Simulation summary

- thermal ALD of PtSi on Si-terminated PtSi(011) (b < a < c setting) using PtCl2(CO)2 followed by SiH3Cl, doses: 10 Pa for 2 s then 100 Pa for 10 s, with 5 s purges: a mean-field microkinetic model on optB88-vdW//rev-vdW-DF2 (worse than guessing on published processes) (remark: this model missed its lab check; growth from the precursor alone may be false; the model has no sink for the precursor's carbon, so any that stays limits growth; some by-products' volatility is assumed; saturation is unsure, as dense layers rebuild the surface; self-limited growth; the amount may depend on the film's assumed reach) net growth per cycle (GPC) of Pt at 300 °C 9.9 atoms/nm², net growth per cycle (GPC) of Si at 300 °C 9.9 atoms/nm², net growth per cycle (GPC) of Pt at 400 °C 18 atoms/nm², net growth per cycle (GPC) of Si at 400 °C 18 atoms/nm²